Computed values

Formula; Symmetry; Theory; Convex hull distance ΔE_hull [meV atom⁻¹]; Cohesion energy [eV per atom]; Density [g/cm³]; Formation energy per atom including spin-orbit coupling [eV per atom]
K5US5; C2/m; r2SCAN+rVV10; 42; 3.86; 2.93; -1.501